## an antiparallel bilayer of MoSi2N4 in AbBcBbA BaAcAaB stacking, sites lettered from the bottom, anions in capitals
r²SCAN+rVV10 results
interlayer gap Δz between the interfacial atomic planes: 2.902 Å
rigid-layer shear mode frequency: 24.6 1/cm
ω_LBM (rigid layers): 35.6 1/cm

## 2 QL α-In2Se3 film (AbBcA BaCcB from bottom to top, four-coordinate sides on the outside), anion positions in capital letters, lowest atomic plane first
r²SCAN+rVV10 results
remark: not checked against measurements; a layer's own planes slip at some shifts, so it may keep its form only by symmetry
interlayer gap Δz between the interfacial atomic planes: 3.073 Å
potential step (top vacuum minus bottom vacuum): 17.6 mV
rigid-layer shear mode frequency: 12.3 1/cm
ω_LBM (rigid layers): 21.3 1/cm
electrostatic potential offset Δφ of the upper layer relative to the lower (averaged over atomic positions): 17.2 mV
areal density of electrons transferred from the bottom to the top layer: -0.66 ×10¹² cm⁻²